First-principles data

With ωB97X-D3(BJ), we obtain for the protonolysis reaction Zr(CH3O)Cl3(g) + CH3OH(g) → Zr(CH3O)2Cl2(g) + HCl(g) a length of the first reactant's zirconium–chlorine bond undergoing reaction of 2.34 Å, a Mayer bond order of the reacting Zr-Cl bond in the first reactant of 1.04, a Hirshfeld stockholder charge of the first reactant's zirconium atom of 0.69 e, a reacting H-O bond distance in reactant 2 of 0.96 Å and a BO_Mayer(H–O) of the reacting bond in reactant 2 of 0.98.
With ωB97X-D3(BJ), we obtain for the protonolysis reaction ZrCl2F2(g) + HF(g) → ZrClF3(g) + HCl(g) a length of the first reactant's zirconium–chlorine bond undergoing reaction of 2.33 Å, a Mayer bond order of the reacting Zr-Cl bond in the first reactant of 1.06, a Hirshfeld stockholder charge of the first reactant's zirconium atom of 0.85 e, a reacting H-F bond distance in reactant 2 of 0.93 Å and a BO_Mayer(H–F) of the reacting bond in reactant 2 of 0.97.
With ωB97X-D3(BJ), we obtain for the encounter complex in the gas-phase protolytic reaction of Zr(NH2)Cl3 with NH3 yielding Zr(NH2)2Cl2 and HCl (singlet) a Zr–Cl separation for the bond that undergoes scission in the reaction of 2.38 Å, a Zr-Cl Mayer bond order (bond broken by the reaction) of 0.99, a H–N separation for the bond that undergoes scission in the reaction of 1.02 Å, a H-N Mayer bond order (bond broken by the reaction) of 0.97, a r(Zr–N) for the bond made in the reaction of 2.41 Å and a Zr-N MBO (bond formed on reaction) of 0.34.